DFT results

Compound & Symmetry & Method & Volume per atom [Å^3/atom] \\
\hline
ordered Bi$_{2}$B$_{9}$Se$_{0.5}$S$_{8.5}$ & P-3m1, No. 164 & r²SCAN+rVV10 & 17.3 \\